Computed values

DFT (PBEsol) predicts that pyrite-type MgSe2 has a ρ_calc of 4.568 g/cc, a ⟨d_NN⟩ of 2.492 Å, a unit-cell parameter a of 6.423 Å and a mean Se-site bond distance (CN = 4) of 2.625 Å. PET-OMAD-S (machine-learned potential) predicts that Co2HfSi2 (I4/mmm, #139) has an incompressibility of 189 GPa. r2SCAN+D4 gives InAlPAs (Pmm2, #25) ((001)-plane biaxial strain: -1.5%, cell clamped out of plane) a reciprocal of the direction-averaged inverse hole effective mass of 0.240 m_e, a strain energy per atom of 5.901 meV per atom and a mean in-plane normal stress in the tension-positive convention of -2.693 GPa. DFT (PBEsol) predicts that half-Heusler ScPdSb (pressurized to 3 GPa) has a volume of 20.3 Å3/atom. In experiments on unstrained ZnS (zinc blende, F-43m), the band gap is 3.7 eV. PW91 gives zinc-blende ZnS (F-43m, #216) (-1.6% strain applied along the [111] axis) a calculated minimum direct energy gap of 1.939 eV. DFT (PBEsol) predicts that HgBe2S3 (P3m1, #156) has an incompressibility of 78 GPa. EAM (force field) gives Ti2Ag (I4/mmm) (+3% biaxial strain in the (001) plane) a volume of 18.2 Å3/atom. optB88-vdW predicts that L10 PtZn (P4/mmm, #123) (pressurized to 7.5 GPa) has a DOS near E_F (about ±0.2 eV) of 0.220 states/eV per atom and a Fermi velocity averaged over the Fermi surface of 11.34 10⁵ m/s. DFT (PBEsol) gives NiAs-type scandium monotelluride (ε = +2.4% along [0001], all other strain components zero) a lowest optical-branch frequency at the BZ center (negative for an imaginary mode) of 113.7 1/cm, a phonon-induced electrical resistivity parallel to the basal plane at 300 K of 60.38 uOhm cm, a phonon resistivity ρ_ph parallel to c at T = 300 K of 41.95 uOhm cm, an electron-phonon coupling constant λ of 0.404 and a mean free path of electrons at 300 K of 3.617 nm. WC predicts that Li2AgSn (F-43m, #216) has a DOS near E_F (about ±0.2 eV) of 0.262 states/eV per atom and a Fermi velocity averaged over the Fermi surface of 10.20 10⁵ m/s. BLYP gives Ti2AlC MAX phase (P63/mmc) a volume of 14.6 Å3/atom. PET-OMAD-S (machine-learned potential) gives MgSiS3 (R-3, #148) an incompressibility of 85 GPa.